We ran PET-OMAD-S+D3(BJ) (machine-learned potential) on monoclinic Ag₄Bi₂Sb₂TeSe₇ [#10] (pair in the far arrangement) and found that its binding energy E_b of the defect pair (negative for attraction) is 0.051 eV.

We ran optPBE-vdW on YScS3 [Cmcm] and found that its E_f is -2.22 eV per atom.

When neutral Ag on the Rh site in tetragonal Rh₂AgZn₃ [#123] (vs. pure elements, 24 atoms/cell) is calculated with HSE06 hybrid DFT (remark: doubtful: it includes the strain energy of another functional's geometry), the defect formation enthalpy ΔH_f is 1.03 eV.

We ran r2SCAN+D3(BJ) on the (110) facet of tetragonal Ag₄Cu [#129] (8.1 Å thick film) (remark: doubtful) and found that its electronic DOS in a window of about ±0.2 eV centered on the Fermi energy is 0.226 states/eV per atom.